{"formula": "Hf₂SnSiO₈", "sg": "No. 35", "case": "-1.5% biaxial strain in the (010) plane", "xc": "mBJ", "CBM effective mass [m0]": 0.58}
{"formula": "ZrO2", "sg": "Pca21", "case": "+1% biaxial strain in the (001) plane, other dimensions held", "xc": "LDA", "remark": "doubtful", "CBM effective mass [m0]": 1.87}
{"formula": "Al₃As₂Sb", "sg": "No. 156", "case": "+1% biaxial strain in the (0001) plane", "xc": "r²SCAN+D3(BJ)", "CBM effective mass [m0]": 0.21}
{"formula": "SnHgZnTe3", "sg": "Cm", "xc": "r²SCAN+rVV10", "CBM effective mass [m0]": 0.37}
{"formula": "Sc₃TaO₇", "sg": "No. 20", "case": "-1% biaxial strain in the (001) plane", "xc": "revTPSS", "CBM effective mass [m0]": 1.37}
{"formula": "Cd₂HgF₆", "sg": "No. 164", "xc": "r2SCAN", "CBM effective mass [m0]": 0.42}
{"formula": "Mg₃CdZn₂O₆", "sg": "No. 8", "case": "+3% uniaxial strain along [010]", "xc": "PBEsol", "remark": "doubtful: the differences between the cells may be largely numerical noise or rounding", "CBM effective mass [m0]": 0.25}
{"formula": "MgCdZn₂O₄", "sg": "No. 6", "case": "+2% uniaxial strain along [001], other dimensions held", "xc": "LDA", "CBM effective mass [m0]": 0.17}
{"formula": "Sn₃TiS₄Se₄", "sg": "No. 164", "xc": "vdW-DF", "CBM effective mass [m0]": 0.59}
{"formula": "Ga₄Al₃As₇", "sg": "No. 8", "case": "+2.4% biaxial strain in the (100) plane", "xc": "LDA", "CBM effective mass [m0]": 0.05}
{"formula": "Li2CuI3", "sg": "P-3m1", "xc": "PBEsol", "CBM effective mass [m0]": 0.47}
{"formula": "In2Al8P5Sb5", "sg": "Cm", "xc": "PBE+D3", "CBM effective mass [m0]": 0.38}